We ran r²SCAN on cubic FeGe₅₃ [F4̄3m, No. 216] and found that its energy of formation is 0.04 eV/atom. When monoclinic Ba₂LaAg₅S₆ [C2/m, No. 12] is calculated with r2SCAN+rVV10, the energy of formation is -1.27 eV/atom. When Ag8Zn3Sc4VF28 [P-1] is calculated with r2SCANh, the energy of formation is -2.78 eV/atom. We ran HSE on tetragonal Al₄C₂SeS [I4̄, No. 82] and found that its energy of formation is -0.59 eV/atom. When rhombohedral Ta₅W₂ [R3̄m, No. 166] is calculated with r²SCAN, the energy of formation is -0.07 eV/atom. We ran r2SCAN+rVV10 on Na2ReO3 [P21/m] and found that its energy of formation is -1.76 eV/atom. When orthorhombic Cs₅P₂I₂ [Cmce, No. 64] is calculated with r2SCAN+rVV10, the energy of formation is -1.07 eV/atom. When trigonal Sc₂Zr₃N₄ [P3̄m1, No. 164] is calculated with GGA-PBEsol, the energy of formation is -1.80 eV/atom. We ran r²SCAN on orthorhombic ZrMoSi [Pnma, No. 62] and found that its energy of formation is -0.76 eV/atom. We ran r²SCAN on LaRh2Al3 [P6/mmm] and found that its energy of formation is -0.86 eV/atom. We ran vdW-DF3-opt2 on Bi2SnSe4 [R-3m] and found that its energy of formation is -0.41 eV/atom. We ran r²SCAN on hexagonal BaIr₃Ga₂ [P6/mmm, No. 191] and found that its energy of formation is -0.49 eV/atom. When orthorhombic Na₂TlSb₄ [Pbam, No. 55] is calculated with r2SCAN+rVV10, the energy of formation is -0.21 eV/atom. When triclinic AgTi₈O₁₂(SO₄)₇ [P1, No. 1] is calculated with r²SCAN, the energy of formation is -2.02 eV/atom. We ran r2SCAN+rVV10 on monoclinic OsAl₃₁Sb₈As₂₄ [Cm, No. 8] and found that its energy of formation is -0.43 eV/atom. When NiRhAs [P4/nmm] is calculated with r²SCAN, the energy of formation is -0.43 eV/atom. We ran HSE on rhombohedral LaHBrF [R3̄m, No. 166] and found that its energy of formation is -2.44 eV/atom. When monoclinic NaAlW₂O₈ [P2/c, No. 13] is calculated with r2SCAN+U, the energy of formation is -2.49 eV/atom. We ran r²SCAN on tetragonal Ni₆SiS₂ [I4̄m2, No. 119] and found that its energy of formation is -0.41 eV/atom. We ran r²SCAN on LaMn4Si2 [Cmmm] (no spin) and found that its energy of formation is -0.17 eV/atom. We ran r²SCAN on GdRhTe [Pnma] and found that its energy of formation is -1.10 eV/atom. We ran r²SCAN on orthorhombic CaNi₂Hg [Pmma, No. 51] and found that its energy of formation is -0.25 eV/atom. We ran r2SCANh on rhombohedral Y₃InO₆ [R3̄, No. 148] and found that its energy of formation is -3.38 eV/atom. When NbPt [Pmma] is calculated with r²SCAN, the energy of formation is -0.69 eV/atom. We ran r2SCANh on triclinic Sr₁₂HgCo₅Si₁₂O₄₂ [P1, No. 1] and found that its energy of formation is -2.95 eV/atom. When tetragonal Ba₂Ti₂O₅ [P4/mmm, No. 123] is calculated with r²SCAN, the energy of formation is -3.14 eV/atom. When cubic TiTa₆₃N₆₄ [Fm3̄m, No. 225] is calculated with r²SCAN, the energy of formation is -1.01 eV/atom. We ran r2SCANh on monoclinic Cu₂MgSiSe₃S [Cm, No. 8] and found that its energy of formation is -0.74 eV/atom. When monoclinic LaYO₂(O₂) [C2/m, No. 12] is calculated with r²SCAN, the energy of formation is -3.10 eV/atom. When monoclinic Li₃In(PO₄)₂ [C2/m, No. 12] is calculated with r²SCAN, the energy of formation is -2.43 eV/atom. When orthorhombic Sc₃Ge₄ [Cmcm, No. 63] is calculated with r²SCAN, the energy of formation is -0.74 eV/atom. We ran PBE0 on triclinic MnZr₁₅O₃₂ [P1, No. 1] and found that its energy of formation is -3.44 eV/atom.